Calculated properties

- tetragonal Sr₂HFCl₂ in P-4m2: PBEsol bulk modulus K 49 GPa